DFT results

crystal; space group; system; theory; energy in BEEF-vdW above the lower structure in its try's report [meV per atom]
LiAlO2; I-42d; compare: structure; BEEF-vdW against the same structure; -22
lithium thallium oxide (LiTlO2); #141; compare: structure; BEEF-vdW against the same structure; 57
HfAuAl; F-43m; compare: structure; BEEF-vdW against the same structure; 93
beta-HfIN; -; compare: structure; BEEF-vdW against the same structure; 70